Simulation summary

According to LAK with a full core hole on r2SCAN geometries, an O atom (neighbours Ga at 1.82 Å (which has 4 O), Zn at 2.05 Å (4 O), Zn at 2.12 Å (5 O), In at 2.18 Å (5 O); 2.57 Å from the defect) at an O vacancy (charge 0; the missing O was bonded to 2 In and 1 Ga; nearest metals In at 1.7 Å, In at 1.8 Å, Ga at 2.4 Å, In at 3.0 Å and Ga at 3.4 Å) in amorphous In-Ga-Zn oxide (In:Ga:Zn = 3:2:1) (remark: such values missed their lab check; a learned potential made the glass) has an O K-edge XAS onset shift vs. the same atom in the defect-free structure of -0.34 eV and a shift of the intensity-weighted mean energy of the O K-edge absorption vs. the same atom with the defect absent of -0.17 eV.
According to r2SCAN-D4/SMD//B3LYP-D4, V–O bond cleavage in VO(OH)2-OVO(OH)2 (a cluster model of V2O5) by H2O2 in aqueous solution with the reagent's O–O bond left intact (pathway with the entering group first bound to the metal, at 1 M etchant with 3 more explicit waters) (remark: this method missed its lab check; the metal has fewer neighbors than in many solids, so may react far more easily than its film; the metal may hold too few waters; ωB97M-V's barriers on metals are below measured ones; forms with a further bridge, which can be much lower, were left out) has an effective activation Gibbs energy at 25 °C (maximum rise above the lowest preceding minimum, reactants included) of 47.1 kJ mol⁻¹ and a log10 k (Eyring, per bond, k in s⁻¹, 25 °C, 1 M etchant) of 4.5.